First-principles data

## RbPdP [P4/nmm]
phonons alone in r²SCAN, at 300 K results
remark: relaxed again to a c axis 7% longer than its try's
mean free path of conduction electrons at 300 K with the r2SCAN meta-GGA: 4.1 nm

## orthorhombic Ba(OH)F [Imm2, orthorhombic]
r²SCAN+rVV10 results
net magnetic moment μ: 0.00 Bohr magnetons per atom

## KCeNiAcO6 [F-43m]
r²SCAN+rVV10 results
volume: 13.2 Å^3/atom

## Cs2GeI4 [Cmcm]
DFT-PBE results
splitting between the top two valence bands at the VBM: 0.34 eV
minimum VB1–VB2 splitting over states near the VBM: 0.10 eV

## rhombohedral Li4ZnSi2 [R-3m, rhombohedral]
a sum over the Fermi surface (r²SCAN on LDA's structure, without spin-orbit coupling) results
highest ρλ among the transport axes: 940.2 10⁻¹⁶ Ω m²
spin polarization of the current (negative for minority spin): 0.0 %

## monoclinic Bi4Cl3F [Cm, monoclinic]
r²SCAN+D4 results
net magnetic moment μ: 0.00 Bohr magnetons per atom

## In3TaSe2 [P-6m2]
DFT-PBEsol results
net magnetic moment μ: 0.00 Bohr magnetons per atom

## cubic PdAsSe [P2_13, cubic]
r²SCAN+rVV10 results
net magnetic moment μ: 0.00 Bohr magnetons per atom